Calculated properties

Within r2SCAN with HSE06 band edges, Pd on Mg's site in MgZn3Se4 (P-43m) (an ordered alloy) is found to have a no-phonon line energy for hole trapping by the defect in charge state -1 of 1.59 eV, a Franck–Condon relaxation energy on hole trapping by the -1 charge state of 0.31 eV, a mean phonon energy ħω for hole capture at q = -1 of 17 meV, a lower-bound estimate of the Huang–Rhys parameter S for hole trapping in charge state -1 of 18.2, a classical hole capture barrier (q = -1) of 1.34 eV and an emission FWHM at 300 K for hole capture in charge state -1 of 0.30 eV. Within r2SCAN with HSE06 band edges, an As-on-Ga substitution in gallium aluminum phosphide Ga₃AlP₄ (P4̄3m) (alloy with ordered site occupancies) is found to have a no-phonon line energy for hole trapping by the defect in charge state 0 of 1.19 eV, a Franck–Condon relaxation energy on hole trapping by the 0 charge state of 0.16 eV, a mean phonon energy ħω for hole capture at q = 0 of 38 meV, a lower-bound estimate of the Huang–Rhys parameter S for hole trapping in charge state 0 of 4.3, a classical hole capture barrier (q = 0) of 1.65 eV and an emission FWHM at 300 K for hole capture in charge state 0 of 0.23 eV. Interstitial Ag in Al7BN8 (Cm) (an ordered alloy) was studied in DD-RSH-CAM (remark: a lower state may be missing; this method missed its lab check on levels), where its no-phonon line energy for hole trapping by the defect in charge state 0 equals 4.10 eV, its Franck–Condon relaxation energy on hole trapping by the 0 charge state equals 1.52 eV, its mean phonon energy ħω for hole capture at q = 0 equals 82 meV, its lower-bound estimate of the Huang–Rhys parameter S for hole trapping in charge state 0 equals 18.5, its classical hole capture barrier (q = 0) equals 1.09 eV and its Eem (radiative h⁺ capture, initial charge 0) equals 2.58 eV. Ca on Be's site in wurtzite BeO (P63mc) was studied in r2SCAN with HSE06 band edges + a polaron self-interaction correction (remark: the carriers may be the host's own), where its zero-phonon line for electron capture in charge state +1 equals 8.39 eV, its lattice relaxation energy for electron capture by the +1 charge state equals 1.49 eV, its ⟨ħω⟩ (e⁻ capture, initial q = +1) equals 103 meV, its Huang–Rhys factor S (lower bound, electron capture, q = +1) equals 14.5, its classical barrier for nonradiative electron capture in the +1 charge state equals 8.02 eV and its luminescence band width at 300 K for capture of an electron by the defect with charge +1 equals 0.94 eV. W on Zn's site in MgZn7Se8 (F-43m) (an ordered alloy, on the 4b site with 4 Se neighbours at a mean 2.47 Å) was studied in HSE06 hybrid DFT, where its no-phonon line energy for hole trapping by the defect in charge state +1 equals 1.27 eV, its Franck–Condon relaxation energy on hole trapping by the +1 charge state equals 0.44 eV, its mean phonon energy ħω for hole capture at q = +1 equals 22 meV, its lower-bound estimate of the Huang–Rhys parameter S for hole trapping in charge state +1 equals 20.1, its classical hole capture barrier (q = +1) equals 0.39 eV and its Eem (radiative h⁺ capture, initial charge +1) equals 0.83 eV. Within DD-RSH-CAM, a Zr-on-In substitution in indium aluminum arsenide InAl₃As₄ (P4̄3m) (alloy with ordered site occupancies) (remark: a lower state may be missing; this method missed its lab check on levels) is found to have a no-phonon line energy for hole trapping by the defect in charge state 0 of 1.45 eV, a Franck–Condon relaxation energy on hole trapping by the 0 charge state of 0.12 eV, an Eem (radiative h⁺ capture, initial charge 0) of 1.34 eV and an emission FWHM at 300 K for hole capture in charge state 0 of 0.18 eV. Ta at an interstitial site in zinc-blende ZnS (F4̄3m) was studied in DD-RSH-CAM (remark: a lower state may be missing; this method missed its lab check on levels), where its no-phonon line energy for hole trapping by the defect in charge state +1 equals 2.91 eV, its Franck–Condon relaxation energy on hole trapping by the +1 charge state equals 0.53 eV, its mean phonon energy ħω for hole capture at q = +1 equals 27 meV, its lower-bound estimate of the Huang–Rhys parameter S for hole trapping in charge state +1 equals 19.3, its classical hole capture barrier (q = +1) equals 2.67 eV and its Eem (radiative h⁺ capture, initial charge +1) equals 2.38 eV. Ru at an interstitial site in 2H-MoTe₂ was studied in DD-RSH-CAM (remark: a lower state may be missing; this method missed its lab check on levels), where its no-phonon line energy for hole trapping by the defect in charge state -1 equals 0.81 eV. A F-on-Se substitution in antimonselite (Sb₂Se₃) (Wyckoff position 4c, coordinated by 3 Sb at an average distance of 2.87 Å) was studied in r2SCAN+rVV10 with HSE06 band edges (remark: this method missed its lab check on levels), where its no-phonon line energy for hole trapping by the defect in charge state -1 equals 0.98 eV. Mg at an interstitial site in ZrSiO₄ (I4₁/amd) was studied in HSE06 hybrid DFT (remark: the carriers may be the host's own; a lower state may be missing; a charge may not be stable; this method missed its lab check on levels), where its no-phonon line energy for hole trapping by the defect in charge state +1 equals 5.25 eV, its Franck–Condon relaxation energy on hole trapping by the +1 charge state equals 0.99 eV, its mean phonon energy ħω for hole capture at q = +1 equals 88 meV, its lower-bound estimate of the Huang–Rhys parameter S for hole trapping in charge state +1 equals 11.2, its classical hole capture barrier (q = +1) equals 4.57 eV and its Eem (radiative h⁺ capture, initial charge +1) equals 4.26 eV. A Ba-on-Sn substitution in zinc tin oxide Zn₂SnO₄ (P4₁22) was studied in r2SCAN with HSE06 band edges, where its no-phonon line energy for hole trapping by the defect in charge state -2 equals 1.96 eV, its Franck–Condon relaxation energy on hole trapping by the -2 charge state equals 0.46 eV and its classical hole capture barrier (q = -2) equals 1.20 eV. A Sc-on-Pb substitution in tetragonal PbTiO₃ was studied in DD-RSH-CAM (remark: this method missed its lab check on levels), where its no-phonon line energy for hole trapping by the defect in charge state 0 equals 3.00 eV, its Franck–Condon relaxation energy on hole trapping by the 0 charge state equals 1.10 eV, its mean phonon energy ħω for hole capture at q = 0 equals 78 meV, its lower-bound estimate of the Huang–Rhys parameter S for hole trapping in charge state 0 equals 14.1, its classical hole capture barrier (q = 0) equals 0.81 eV and its Eem (radiative h⁺ capture, initial charge 0) equals 1.89 eV. Within DD-RSH-CAM, Ag at an interstitial site in calcium fluoride CaF₂ (Fm3̄m) (remark: a lower state may be missing; the carriers may be the host's own; a charge may not be stable; this method missed its lab check on levels) is found to have a zero-phonon line for electron capture in charge state +2 of 9.15 eV, a lattice relaxation energy for electron capture by the +2 charge state of 2.36 eV, a ⟨ħω⟩ (e⁻ capture, initial q = +2) of 56 meV, a Huang–Rhys factor S (lower bound, electron capture, q = +2) of 42.6, a classical barrier for nonradiative electron capture in the +2 charge state of 4.87 eV and a peak photon energy emitted if electron capture by the +2 charge state is radiative of 6.78 eV. An Au-on-B substitution in c-BN was studied in DD-RSH-CAM, where its zero-phonon line for electron capture in charge state 0 equals 3.41 eV, its lattice relaxation energy for electron capture by the 0 charge state equals 0.47 eV, its ⟨ħω⟩ (e⁻ capture, initial q = 0) equals 123 meV, its Huang–Rhys factor S (lower bound, electron capture, q = 0) equals 3.8, its classical barrier for nonradiative electron capture in the 0 charge state equals 4.66 eV and its peak photon energy emitted if electron capture by the 0 charge state is radiative equals 2.94 eV. Within DD-RSH-CAM, a Sn-on-Se substitution in Zn₄SeS₃ (P4̄3m) (alloy with ordered site occupancies) is found to have a no-phonon line energy for hole trapping by the defect in charge state 0 of 1.89 eV, a Franck–Condon relaxation energy on hole trapping by the 0 charge state of 0.49 eV, a mean phonon energy ħω for hole capture at q = 0 of 24 meV, a lower-bound estimate of the Huang–Rhys parameter S for hole trapping in charge state 0 of 20.1, a classical hole capture barrier (q = 0) of 1.00 eV and an Eem (radiative h⁺ capture, initial charge 0) of 1.40 eV. An Au-on-Ti substitution in tetragonal BaTiO₃ (P4mm) was studied in r2SCAN with HSE06 band edges (remark: the perfect host is probably unstable at 0 K), where its zero-phonon line for electron capture in charge state +1 equals 1.90 eV, its lattice relaxation energy for electron capture by the +1 charge state equals 1.21 eV, its ⟨ħω⟩ (e⁻ capture, initial q = +1) equals 66 meV, its Huang–Rhys factor S (lower bound, electron capture, q = +1) equals 18.1 and its classical barrier for nonradiative electron capture in the +1 charge state equals 0.10 eV. Within r2SCAN with HSE06 band edges, a Nb-on-Al substitution in yttrium aluminum nitride YAl₃N₄ (Cm) (ordered alloy, Wyckoff position 2a, coordinated by 4 N at an average distance of 1.95 Å) is found to have a no-phonon line energy for hole trapping by the defect in charge state +1 of 2.52 eV, a Franck–Condon relaxation energy on hole trapping by the +1 charge state of 0.79 eV, a mean phonon energy ħω for hole capture at q = +1 of 75 meV, a lower-bound estimate of the Huang–Rhys parameter S for hole trapping in charge state +1 of 10.6, a classical hole capture barrier (q = +1) of 0.94 eV and an emission FWHM at 300 K for hole capture in charge state +1 of 0.61 eV. A Pd-on-Hf substitution in hafnium zirconium oxide HfZrO₄ (Cmmm) was studied in HSE06 hybrid DFT (remark: a charge may not be stable), where its zero-phonon line for electron capture in charge state -1 equals 2.88 eV, its lattice relaxation energy for electron capture by the -1 charge state equals 1.31 eV, its ⟨ħω⟩ (e⁻ capture, initial q = -1) equals 74 meV, its Huang–Rhys factor S (lower bound, electron capture, q = -1) equals 17.6, its classical barrier for nonradiative electron capture in the -1 charge state equals 0.47 eV and its peak photon energy emitted if electron capture by the -1 charge state is radiative equals 1.57 eV. Pd at an interstitial site in trigonal LiNbO₃ was studied in HSE06 hybrid DFT (remark: a lower state may be missing; a charge may not be stable; the guest may have taken a host atom's site; this method missed its lab check on levels), where its zero-phonon line for electron capture in charge state +3 equals 2.73 eV, its lattice relaxation energy for electron capture by the +3 charge state equals 1.39 eV, its ⟨ħω⟩ (e⁻ capture, initial q = +3) equals 69 meV, its Huang–Rhys factor S (lower bound, electron capture, q = +3) equals 20.2, its classical barrier for nonradiative electron capture in the +3 charge state equals 0.32 eV and its peak photon energy emitted if electron capture by the +3 charge state is radiative equals 1.34 eV. A Pt-on-Al substitution in gallium aluminum phosphide GaAl₃P₄ (P4̄3m) (alloy with ordered site occupancies) was studied in r2SCAN with HSE06 band edges, where its no-phonon line energy for hole trapping by the defect in charge state -1 equals 1.28 eV, its Franck–Condon relaxation energy on hole trapping by the -1 charge state equals 0.20 eV, its mean phonon energy ħω for hole capture at q = -1 equals 33 meV, its lower-bound estimate of the Huang–Rhys parameter S for hole trapping in charge state -1 equals 6.0, its classical hole capture barrier (q = -1) equals 1.47 eV and its emission FWHM at 300 K for hole capture in charge state -1 equals 0.25 eV. Within HSE06 hybrid DFT, a W-on-Al substitution in Al₄Sb₃As (P4̄3m) (alloy with ordered site occupancies) is found to have a zero-phonon line for electron capture in charge state +1 of 0.79 eV, a lattice relaxation energy for electron capture by the +1 charge state of 0.20 eV, a ⟨ħω⟩ (e⁻ capture, initial q = +1) of 22 meV, a Huang–Rhys factor S (lower bound, electron capture, q = +1) of 8.9, a classical barrier for nonradiative electron capture in the +1 charge state of 0.43 eV and a peak photon energy emitted if electron capture by the +1 charge state is radiative of 0.59 eV. Vanadium (V, which isn't a vacancy) on Ga's site in GaAl7N8 (Cm) (an ordered alloy) was studied in HSE06 hybrid DFT (remark: this method missed its lab check on levels), where its zero-phonon line for electron capture in charge state +1 equals 2.98 eV, its lattice relaxation energy for electron capture by the +1 charge state equals 0.83 eV, its ⟨ħω⟩ (e⁻ capture, initial q = +1) equals 95 meV, its Huang–Rhys factor S (lower bound, electron capture, q = +1) equals 8.7, its classical barrier for nonradiative electron capture in the +1 charge state equals 1.39 eV and its peak photon energy emitted if electron capture by the +1 charge state is radiative equals 2.15 eV. An Au-on-Zn substitution in magnesium zinc selenide MgZnSe₂ (P4̄m2) (alloy with ordered site occupancies) was studied in HSE06 hybrid DFT, where its zero-phonon line for electron capture in charge state 0 equals 1.91 eV, its lattice relaxation energy for electron capture by the 0 charge state equals 0.28 eV, its ⟨ħω⟩ (e⁻ capture, initial q = 0) equals 28 meV, its Huang–Rhys factor S (lower bound, electron capture, q = 0) equals 10.0, its classical barrier for nonradiative electron capture in the 0 charge state equals 2.41 eV and its peak photon energy emitted if electron capture by the 0 charge state is radiative equals 1.63 eV. A Sr-on-Sn substitution in rutile SnO₂ (P4₂/mnm) was studied in DD-RSH-CAM, where its zero-phonon line for electron capture in charge state 0 equals 2.13 eV, its lattice relaxation energy for electron capture by the 0 charge state equals 1.33 eV, its ⟨ħω⟩ (e⁻ capture, initial q = 0) equals 49 meV, its Huang–Rhys factor S (lower bound, electron capture, q = 0) equals 27.2, its classical barrier for nonradiative electron capture in the 0 charge state equals 0.12 eV and its peak photon energy emitted if electron capture by the 0 charge state is radiative equals 0.80 eV.